Calculated properties

| compound | space group | case | functional | remark | result |
|---|---|---|---|---|---|
| (100) SmNi4Sn2 surface | I4/mcm | 7.6-Å-thick slab | DFT-PBEsol | - | theoretical band gap 0.00 eV |
| chalcopyrite LiGaSe2 | - | - | PET-MAD-S 1.6+D3(BJ) (machine-learned potential) | - | bulk modulus 40 GPa |
| SrMg7Al5 | Cm | Al_Mg^0 (next to 4 Al, 9 Mg and 1 Sr), 26-atom host supercell | OFR2 | - | density of states within about 0.4 eV of the Fermi level 0.398 states/eV per atom |
| Sc4Zn3Al | R-3m | - | hybrid DFT (HSE06) | - | theoretical band gap 0.00 eV |
| (010) BaC2 surface | C2/c | 4.7-Å-thick slab | hybrid DFT (HSE06) | - | ionization energy 5.08 eV |
| (11-20) LiBaBi surface | P63/mmc | 5.0-Å-thick slab | hybrid DFT (HSE06) | - | theoretical smallest direct gap 0.928 eV |
| Zr2RhAu6 | C2/m | (010) surface, 3.8 Å film | DFT-PBEsol | - | surface energy 1.61 J/m² |
| Cs3Na3As2 | R-3m | Va_Na^0, 32-atom host supercell | DFT-PBEsol | - | net spin moment of the cell 1 μB; largest spin moment on one atom 0.234 μB |
| CaCoNiGe2 | I-4m2 | Ir_Co, sublattice concentration 1/5 | DFT-PBEsol | - | lattice constant a 3.971 Å; lattice constant c 10.18 Å; mean distance from the doped site to its 4 nearest neighbours 2.431 Å; change in volume per atom 1.297 % |
| (100) BaPt2As2 surface | I4/mmm | 8.9-Å-thick slab | HSEsol | doubtful: it includes the strain energy of another functional's geometry | surface energy 0.94 J/m² |
| 2H-SnS2 | - | Au_Sn, sublattice concentration 1/9 | r2SCAN+rVV10 | - | lattice constant a 3.668 Å; lattice constant c 5.861 Å; mean distance from the doped site to its 6 nearest neighbours 2.525 Å; change in volume per atom -1.913 % |
| Mg3ZnV2O8 | R-3m | - | DFT-PBEsol | - | formation energy -2.43 eV per atom |
| CaLa2Pt2 | P4/mbm | (100) surface, 7.9 Å film | MS-B86bl | - | theoretical band gap 0.00 eV |
| Sc4AlInN6 | Cmmm | - | DFT (LDA) | doubtful | hole mass (harmonic mean over directions) 0.349 m_e |
| Cs2AgNbSe4 | C2/c | I_Se, sublattice concentration 1/16 | optB88-vdW | - | net spin moment of the cell 1 μB; largest spin moment on one atom 0.729 μB |
| Mg2TiIr5B2 | P4/mbm | N_B, sublattice concentration 1/8 | hybrid DFT (HSE06) | - | substitution energy 4.00 eV |
| Ga4NP2Sb | P3m1 | - | DFT (r2SCAN) | - | formation energy -0.17 eV per atom |
| Ba4HfO6 | R-3c | - | SOGGA | - | theoretical widest gap near the Fermi level 3.067 eV; theoretical gap between filled and empty levels 3.067 eV |
| MnCoSi2 | C2/m | - | DFT (r2SCAN) | - | bulk modulus 251 GPa |
| (100) Si3Ge2Sn surface | I-4m2 | film thickness: 8.0 Å, termination: H | hybrid DFT (HSE06) | - | ionization energy 4.66 eV |
| L12 Fe3Ge | - | Si_Ge, 25% Si substitution | DFT-PBEsol | - | density of states within about 0.4 eV of the Fermi level 0.938 states/eV per atom; spin polarisation near the Fermi level -51.73 %; net spin moment of the cell 24.83 μB; largest spin moment on one atom 2.083 μB |
| MnFe4Co | P3m1 | Mn_Co^0, 54-atom host supercell | DFT-PBEsol | - | density of states within about 0.4 eV of the Fermi level 1.309 states/eV per atom |
| (100) Rb2MgClBr3 surface | Immm | 5.0-Å-thick slab | r2SCAN+D3(BJ) | - | surface energy 0.25 J/m² |
| Fe12Co3Ni | Pm-3m | - | DFT-PBEsol | - | bulk modulus 214 GPa |
| Ta3Nb4N7 | I4/mmm | - | hybrid DFT (HSE06) | - | formation energy -1.03 eV per atom |
| beta-TeO3 | - | Ga_Te, sublattice concentration 1/8 | DFT (r2SCAN) | - | net spin moment of the cell 3 μB; largest spin moment on one atom 0.401 μB |
| VSe | Cmcm | Nb_V, sublattice concentration 1/16 | WC | - | net spin moment of the cell 0.000 μB; largest spin moment on one atom 2.395 μB |
| trirutile MgTa2O6 | - | Sc_Ta, sublattice concentration 1/8 | DFT (r2SCAN) | doubtful: the moment doesn't fit the electron count, so bands are partly filled on this k-mesh | net spin moment of the cell 0.892 μB; largest spin moment on one atom 0.257 μB |
| SrPb2Te2Se | C2/m | - | DFT (r2SCAN) | - | volume 33.9 Å³ per atom |
| ScIn3AlN5 | Imm2 | (100) surface, 6.9 Å film | DFT-PBEsol | - | surface energy 1.47 J/m² |
| Ag3Bi3ZrS8 | R-3m | - | hybrid DFT (HSE06) | - | theoretical band gap 1.49 eV |
| Y4AlS3 | Cmmm | Y_i^0, 32-atom host supercell | SOGGA | - | density of states within about 0.4 eV of the Fermi level 0.441 states/eV per atom |